Calculated properties

formula, space group, case, method, remark, result, observed
TlSe-type InKS2, -, -, PBEsol, -, calculated band-gap energy 2.15 eV, -
CdZn2S3 (cadmium zinc sulfide), I-4m2, -1% isotropic strain within the (001) plane, PBE, -, E(ε) − E(0) 1.036 meV/atom; mean in-plane stress σ_∥ (positive = tensile) -0.743 GPa, -
Heusler InAg2Li, Fm-3m, -, optB88-vdW, -, compression modulus 63 GPa, -
ordered Zr0.5Ti0.5N, R-3m, under 20 GPa pressure, PBE, -, cell parameter a 3.068 Å; c-axis length 14.97 Å; crystal density 6.821 g/cm^3; average nearest-neighbor distance 2.141 Å; shortest Ti–neighbor distance in the first coordination shell 2.114 Å; largest Ti–ligand distance in the first coordination shell 2.114 Å, -
marcasite-type RuAs2, Pnnm, -, r²SCAN, -, calculated min. direct gap 0.932 eV, -
Ge2Ga2Te5, P-3m1, -, SCAN, doubtful: it includes the strain energy of another functional's geometry, formation energy per atom -0.10 eV per atom, -
SnHf2GeO8, Cmmm, -, PBE, -, average electron effective mass 0.33 m_0, -
NaLaTi2O6 (sodium lanthanum titanium oxide), P4/mmm, -, PBEsol, doubtful, hole effective mass m_h* harmonically averaged over directions 1.226 m_0, -
BaPbH6 (barium lead hydride), R-3m, under 4 GPa pressure, PBEsol, -, volume per atom 11.9 Å3/atom, -
Sn2BiNbO6 (tin bismuth niobium oxide), Pmm2, -, PBE, doubtful: it includes the strain energy of another functional's geometry, formation energy per atom -1.53 eV per atom, -
intermetallic SrAu5, P6/mmm, "[0001] axis strained by +1.5%, remaining dimensions unchanged", PBE, -, electronic density of states near the Fermi level (within about 0.2 eV) 0.331 states/eV per atom; E(ε) − E(0) 2.388 meV/atom; longitudinal stress in uniaxial tension (+) or compression (−) 2.326 GPa, -
intermetallic MoPb2, P6222, -, LDA, -, G_Hill 53.33 GPa; Young's modulus E in the Hill approximation 138.6 GPa; C11 168.8 GPa; C12 73.21 GPa; C13 83.40 GPa; C33 237.0 GPa, -
Al2GaInAsP2Sb, Pm, sheared by +0.75% between the [001] and [010] axes, PBEsol, doubtful: the gap is so narrow that the bands may be inverted, hole effective mass m_h* harmonically averaged over directions 0.159 m_0, -
scheelite WSrO4, I41/a, under 6 GPa pressure, PBE, -, wavenumber of the lowest-lying optical phonon at the Brillouin zone centre (negative if imaginary) 71.23 cm^-1, -
PdNiGe2, Pmc21, -, LDA, -, formation energy per atom -0.44 eV per atom, -
TiV2NbSi8 (titanium vanadium niobium silicide), Pmm2, +2% isotropic strain within the (001) plane, r²SCAN, -, electronic density of states near the Fermi level (within about 0.4 eV) 0.495 states/eV per atom; mean in-plane stress σ_∥ (positive = tensile) 6.246 GPa, -
ordered Sn0.125Si0.875C, P3m1, -, PET-OMAD-S (machine-learned potential), -, C44 125.0 GPa; polycrystalline Poisson's ratio ν (Hill average) 0.195; H_V (empirical estimate) 23.09 GPa; polycrystalline longitudinal sound velocity 10.19 km/s; transverse sound velocity v_t of the polycrystalline aggregate 6.276 km/s; Debye temperature Θ_D from the average sound velocity 927.0 K, -
Mg2SSe, P4/mmm, -, PBE, -, average electron effective mass 0.31 m_0, -
ordered Mg0.5Cd0.5O, P4/mmm, -, HSE06+SOC, -, calculated min. direct gap 3.683 eV, -
LiBiHf2O6 (lithium bismuth hafnium oxide), P4/mmm, -, PBEsol, doubtful: it includes the strain energy of another functional's geometry, formation energy per atom -2.68 eV per atom, -
ordered Zr0.25Hf0.75O2, P2/m, -, PBE, -, wavenumber of the lowest-lying optical phonon at the Brillouin zone centre (negative if imaginary) 75.63 cm^-1, -
BiVO4, P-1, at 5 GPa, PBEsol, -, cell parameter a 5.255 Å; cell parameter along the b axis 7.059 Å; c-axis length 7.888 Å; crystal density 7.626 g/cm^3; average nearest-neighbor distance 1.841 Å; mean V-site bond distance (CN = 6) 1.909 Å, "BiVO4 (pucherite, Pbcn) at ambient pressure: density = 6.57 g/cm³"
InYS2Cl2, -, 2D sheet, PBE, -, average nearest-neighbor distance 2.526 Å; thickness d from the bottommost to the topmost atom 3.298 Å; cell parameter a 7.456 Å; cell parameter along the b axis 7.610 Å; mean S-site bond distance (CN = 3) 2.613 Å, -
ZrNF, P42/mmc, -, revPBE, -, volume per atom 12.1 Å3/atom, -